Calculated properties

- PbZrLi [P63/mmc, No. 194]: r²SCAN net magnetic moment μ 0.00 μB per atom
- CuRaO2I [Cmcm, No. 63]: HSE atomic volume 25.6 Å³/atom
- RuFeLiI6 [P312, No. 149]: r²SCAN calculated density 5.15 g/cm3, cohesive energy (E_coh) 2.71 eV atom⁻¹
- calcium ferrite (Fe2CaO4): r2SCAN+U elastic shear modulus 96.3 GPa, Young's modulus 245 GPa